Simulation summary

| Formula | Symmetry | Case | Theory | Remark | Result |
|---|---|---|---|---|---|
| the reaction AlH(CH3CH(CH3)O)* → Al(CH3CH(CH3)O)* + H* on Al-terminated Al3Ti(110) | - | - | optB88-vdW//rev-vdW-DF2 | this method puts whole depositions too far uphill | energy change of the surface reaction, each species adsorbed on its own 0.61 eV |
| the gas-phase reaction VEtCl3 → VCl3 + Et | - | - | PBE0-D3(BJ) | - | reaction enthalpy for bond cleavage at 298 K 159.4 kJ/mol; reaction entropy ΔSr (298 K, 1 bar) 181 J/(mol K) |
| interstitial N at the coincidence interface of B20 CoSi(001) with Ti(0001) | - | one solute atom per 1.15 nm², matched at 6:15 surface cells, rotated by 0°, Ti strained by 3.4% and -0.5% | RPBE | the same calculation in r2SCAN missed its lab check; an idealized interface, with no sites tried inside the Ti; the partner has distorted; the interface was relaxed in a higher electronic state; the conductor would break within itself first | Rice-Wang strengthening energy per solute atom (positive = strengthening, negative = embrittling), solute remaining on the CoSi surface 2.33 eV |
| gas-phase DEA reaction CHF2OCH3 + e⁻ → CH3OCF2 + H⁻ | - | parent molecule: difluoromethyl methyl ether | r2SCAN-D4//ωB97X-D3(BJ) | not checked against measurements | thermochemical threshold Eth(0 K) 3.48 eV |
| HN(CH3)2/Mo(321) | - | - | detailed balance with unit sticking on optB88-vdW//rev-vdW-DF2 | the same calculation in rev-vdW-DF2 missed its lab check on binding energies | log10 of the rate constant for desorption in s⁻¹ at 200 °C 1.7; log10 of the rate constant for desorption in s⁻¹ at 300 °C 4.2; log10 of the rate constant for desorption in s⁻¹ at 400 °C 6.0 |
| the reaction Al(C2H5)3F* → Al(C2H5)2F* + C2H5* on Al-terminated RuAl(100) | - | - | rev-vdW-DF2 | this method missed its lab check; no saddle, as the path falls straight to the products; the top lies below the separated reactants or products | barrier along the proposed path, relative to the adsorbed reactant -0.08 eV |
| gas-phase DI channel e⁻ + HOCl → 2e⁻ + ClO⁺ + H | - | - | ωB97M-V//ωB97X-D3(BJ) | not checked against measurements | thermochemical threshold Eth(0 K) 14.79 eV |
| reaction IrBr(CO)3(g) → IrBr(CO)2(g) + CO(g) | - | - | r2SCAN-D4//ωB97X-D3(BJ) | not checked against measurements | bond strength (BDE, 0 K) 1.61 eV |
| N on O's site in amorphous In-Ga-Zn oxide (In:Ga:Zn = 3:2:1) | - | at an O site originally bonded to Ga at 1.88 Å, Zn at 1.98 Å, In at 2.36 Å, In at 2.58 Å | r²SCAN | a learned potential made the glass; not checked against measurements, and a related check on crystals missed; the RPA puts such levels lower in energy; one site in one model | transition level ε(+1/−1) measured down from the CBM 0.80 eV |
| low-density non-crystalline InGaZnO4 (mass density 5.24 g/cm³) | - | O atom (bonded to 3 In at 2.02 to 2.10 Å), defect-free, quenched sample 4 | r2SCAN with semicore states | such values missed their lab check; a learned potential made the glass | ¹⁷O quadrupolar coupling constant C_Q 4.71 MHz |
| beta-Si3N4 | No. 176 | lithium substituting for silicon (LiSi) | DD-RSH-CAM | - | ZPL of the conduction-band-to-defect transition (initial charge state -2) 3.84 eV; Franck–Condon relaxation energy on electron trapping by the -2 charge state 1.01 eV; mean phonon energy ħω for electron capture at q = -2 98 meV; lower bound to the Huang-Rhys S factor for electron capture at a centre in charge state -2 10.3; classical energy barrier to non-radiative electron capture by the defect in charge state -2 1.99 eV; emission peak energy for radiative electron capture in charge state -2 2.83 eV |
| gas-phase dissociation NMe3 → NMe2 + CH3 | - | parent molecule: trimethylamine | CCSD(T)//ωB97X-D3(BJ) | not checked against measurements | bond strength (BDE, 0 K) 3.30 eV |
| Cu | Fm-3m | (111) surface, 16.5 Å slab, relaxed in the 1×1 cell, cut between atomic planes 2.06 Å apart, for the outermost Cu atom | r²SCAN | - | outward displacement from the ideal bulk position -0.04 Å; displacement parallel to the surface from the ideal bulk site 0.00 Å; partial charge from Bader analysis -0.03 e; nearest-neighbor Cu-Cu distance 2.511 Å |
| wurtzite AlN | P63mc | B on Al's site next to interstitial N, charge -1, atom: Al with 5 N at 1.85 to 2.16 Å, 2.2 Å from the defect | r2SCAN ΔSCF | such values missed their lab check, which had only other elements | Al 2p core-level binding energy shift from the defect-free crystal -0.62 eV; Al 2p BE shift due to initial-state effects, relative to the perfect lattice -0.60 eV; final-state contribution to the Al 2p core-level shift relative to the perfect crystal -0.02 eV |
| CH3C(C)CHC(CH3)CH2O/Ru(0001) | - | - | rev-vdW-DF2 | this method missed its lab check | formation energy referenced to gas-phase CH4, H2O and H2 4.76 eV |
| CH3CH2C(O)CHCCHC(a) → CH3CH2C(O)CHCCC(a) + H(a) on the Ir(211) facet | - | - | optB88-vdW//rev-vdW-DF2 | the same calculation in rev-vdW-DF2 missed its lab check | ETS − EIS, with the adsorbed reactant as initial state 1.02 eV |